According to HSE06 hybrid DFT, Mo2IrZn (P4/mmm) (on the lattice of Fe2IrZn) has a N(E) within ~0.2 eV of EF of 0.647 states/eV per atom and a Fermi-surface average of vF of 5.012 10⁵ m/s.
According to r²SCAN-L, ScRhAg2 (I4/mmm) has a N(E) within ~0.2 eV of EF of 0.381 states/eV per atom and a Fermi-surface average of vF of 5.175 10⁵ m/s.